Computed values

beta-Si3N4 (P63/m), interstitial O, net spin 0 μB at charge 0 and 1 μB at charge -1 by hybrid DFT (HSE06) (remark: one charge is never the lowest (negative U)) → (−1/0) charge transition level above the VBM 2.53 eV, (−1/0) charge transition level below the CBM 3.24 eV
zinc-blende InP (F-43m), Hf on In's site by DD-RSH-CAM + a hydrogenic model with r2SCAN's band mass (remark: spin-orbit coupling matters here, and is left out; less sure for a partly filled d or f shell; this method missed its lab check) → (0/+1) charge transition level above the VBM 1.45 eV, (0/+1) charge transition level below the CBM 0.00 eV
interstitial S atom inside a free-standing 2H-WS2 monolayer at +2% biaxial strain by rev-vdW-DF2 (remark: the same atoms are lower as another defect; one charge is never the lowest in HSE06 (negative U); such values missed their lab check) → (−1/0) charge transition level above the VBM 2.00 eV, (−1/0) charge transition level below the CBM -0.55 eV, (0/-1) transition level referenced to vacuum -3.86 eV
sapphire (aluminum oxide), B-for-O substitution by G0W0@r2SCAN + r2SCAN relaxation energies (remark: an unsure finite-size correction; the host's gap may be too narrow; not converged with the cell's size; not checked against measurements) → (+3/+5) charge transition level above the VBM 2.86 eV, (+2/+3) charge transition level above the VBM 4.28 eV, (−3/−2) charge transition level above the VBM 8.48 eV
C on Sn's site in free-standing monolayer 1T-SnS2 by r2SCAN+rVV10 + spin-orbit coupling (remark: such values missed their lab check) → (−1/0) charge transition level above the VBM 2.16 eV, (−1/0) charge transition level below the CBM -0.21 eV, (0/-1) transition level referenced to vacuum -4.95 eV, (−2/−1) charge transition level above the VBM 2.57 eV, (−2/−1) charge transition level below the CBM -0.62 eV, (-1/-2) transition level referenced to vacuum -4.54 eV
interstitial Se inside the layer in free-standing monolayer GaSe by r2SCAN+rVV10 + spin-orbit coupling (remark: such values missed their lab check) → (−1/0) charge transition level above the VBM 2.62 eV, (−1/0) charge transition level below the CBM -0.05 eV, (0/-1) transition level referenced to vacuum -3.44 eV, (−2/−1) charge transition level above the VBM 2.78 eV, (−2/−1) charge transition level below the CBM -0.21 eV, (-1/-2) transition level referenced to vacuum -3.28 eV
rock salt magnesia, Pb-for-Mg substitution, global-minimum configuration found for each charge state by hybrid DFT (HSE06) (remark: not checked against measurements) → (+1/+2) charge transition level above the VBM 2.97 eV, pressure coefficient of ε(+2/+1) − E_V 17 meV/GPa, d[E_C − ε(+2/+1)]/dP 48 meV/GPa
rhombohedral YOF (R-3m), interstitial Mo by hybrid DFT (HSE06) (remark: a lower state may be missing; less sure for a partly filled d or f shell; the host's gap may be too narrow; this method missed its lab check) → (+3/+4) charge transition level above the VBM 1.92 eV, (+3/+4) charge transition level below the CBM 4.71 eV, (+2/+3) charge transition level above the VBM 2.25 eV, (+2/+3) charge transition level below the CBM 4.38 eV, (+1/+2) charge transition level above the VBM 4.15 eV, (+1/+2) charge transition level below the CBM 2.48 eV
vacancy of Te beside a vacancy of Te across the layer in free-standing monolayer 2H-MoTe2 by r2SCAN+rVV10 + spin-orbit coupling (remark: such values missed their lab check) → (−1/0) charge transition level above the VBM 0.92 eV, (−1/0) charge transition level below the CBM 0.12 eV, (0/-1) transition level referenced to vacuum -4.03 eV, (−2/−1) charge transition level above the VBM 1.50 eV, (−2/−1) charge transition level below the CBM -0.47 eV, (-1/-2) transition level referenced to vacuum -3.44 eV
GeSi3 (P-4m2), In-for-Si substitution, chemically ordered alloy, 2g lattice site, coordination shell of 2 Si and 2 Ge with mean radius 2.38 Å by r2SCAN with HSE06 band edges (remark: may be too deep; only probably shallow; this method missed its lab check) → (−1/0) charge transition level above the VBM 0.06 eV, (−1/0) charge transition level below the CBM 0.87 eV
an adatom of Te on free-standing monolayer GaTe by r2SCAN+rVV10 + spin-orbit coupling (remark: such values missed their lab check) → (−2/−1) charge transition level above the VBM 2.34 eV, (−2/−1) charge transition level below the CBM -0.63 eV, (-1/-2) transition level referenced to vacuum -3.07 eV
Se-substitutional Al in freestanding ML 2H-WSe2 by r2SCAN+rVV10 (remark: such values missed their lab check) → (−2/−1) charge transition level above the VBM 2.26 eV, (−2/−1) charge transition level below the CBM -0.56 eV, (-1/-2) transition level referenced to vacuum -3.09 eV
wurtzite beryllia, Ge-for-Be substitution by G0W0@r2SCAN + r2SCAN relaxation energies (remark: a charge may not be stable; the host's gap may be too narrow; not converged with the cell's size; not checked against measurements) → (0/+1) charge transition level above the VBM 5.78 eV
wurtzite gallium(III) nitride, Ir in an interstitial position, global-minimum configuration found for each charge state by hybrid DFT (HSE06) (remark: not checked against measurements) → (+1/+3) charge transition level above the VBM 1.18 eV, pressure coefficient of ε(+3/+1) − E_V 18 meV/GPa, d[E_C − ε(+3/+1)]/dP 20 meV/GPa
a vacancy of W in free-standing monolayer 2H-WTe2 by dielectric-dependent range-separated hybrid r2SCAN (remark: such values missed their lab check) → (0/+1) charge transition level above the VBM 0.35 eV, (0/+1) charge transition level below the CBM 1.55 eV, (+1/0) transition level referenced to vacuum -4.85 eV, (−1/0) charge transition level above the VBM 1.03 eV, (−1/0) charge transition level below the CBM 0.87 eV, (0/-1) transition level referenced to vacuum -4.17 eV
tetragonal germania, B in an interstitial position by r2SCAN with HSE06 band edges (remark: a lower state may be missing; an unsure finite-size correction; the host's gap may be too narrow) → (+1/+3) charge transition level above the VBM 3.26 eV, (+1/+3) charge transition level below the CBM 0.50 eV
N interstitial inside the layer of free-standing monolayer 1T-SnSe2 by dielectric-dependent range-separated hybrid r2SCAN (remark: the same atoms are lower as another defect; such values missed their lab check) → (0/+1) charge transition level above the VBM 0.75 eV, (0/+1) charge transition level below the CBM 1.61 eV, (+1/0) transition level referenced to vacuum -6.29 eV, (−1/0) charge transition level above the VBM 1.46 eV, (−1/0) charge transition level below the CBM 0.90 eV, (0/-1) transition level referenced to vacuum -5.58 eV
indium gallium zinc oxide (R3m), Re-for-Zn substitution by hybrid DFT (HSE06) (remark: spin-orbit coupling matters here, and is left out; less sure for a partly filled d or f shell; the host's gap may be too narrow) → (+3/+4) charge transition level above the VBM 0.96 eV, (+3/+4) charge transition level below the CBM 2.08 eV, (+2/+3) charge transition level above the VBM 2.49 eV, (+2/+3) charge transition level below the CBM 0.54 eV
P on Se's site in free-standing monolayer 1T-PtSe2 by r2SCAN+rVV10 + spin-orbit coupling (remark: such values missed their lab check) → (0/+1) charge transition level above the VBM -0.17 eV, (0/+1) charge transition level below the CBM 1.56 eV, (+1/0) transition level referenced to vacuum -5.92 eV, (−1/0) charge transition level above the VBM 0.86 eV, (−1/0) charge transition level below the CBM 0.53 eV, (0/-1) transition level referenced to vacuum -4.89 eV
bixbyite indium(III) oxide, Al in an interstitial position by r2SCAN with HSE06 band edges + a hydrogenic model with r2SCAN's band mass (remark: a lower state may be missing; the host's gap may be too narrow) → (+1/+2) charge transition level above the VBM 2.50 eV, (+1/+2) charge transition level below the CBM 0.10 eV, (0/+1) charge transition level above the VBM 2.58 eV, (0/+1) charge transition level below the CBM 0.03 eV
β-gallium(III) oxide, Ni-for-Ga substitution, on Ga bonded to 6 O at 2.00 Å on average, magnetization 1 μB per cell at charge 0 and 2 μB per cell at charge -1 by DD-r2SCAN → (−1/0) charge transition level above the VBM 2.02 eV, (−1/0) charge transition level below the CBM 3.52 eV
B-Ta2O5 (C2/c), Cd on Ta's site by hybrid DFT (HSE06) (remark: a charge may not be stable; the host's gap is unsure) → (+2/+3) charge transition level above the VBM 0.87 eV, (+2/+3) charge transition level below the CBM 3.89 eV, (+1/+2) charge transition level above the VBM 0.98 eV, (+1/+2) charge transition level below the CBM 3.78 eV
low quartz (silicon dioxide), Fe in an interstitial position, global-minimum configuration found for each charge state by DD-r2SCAN (remark: not checked against measurements) → (+1/+2) charge transition level above the VBM 5.83 eV, pressure coefficient of ε(+2/+1) − E_V 51 meV/GPa, d[E_C − ε(+2/+1)]/dP 78 meV/GPa
A-type lanthana, La monovacancy complexed with a F-for-O substitution, global-minimum configuration found for each charge state by hybrid DFT (HSE06) (remark: one charge would lose its carrier to a band; not checked against measurements) → (−4/−3) charge transition level above the VBM 5.28 eV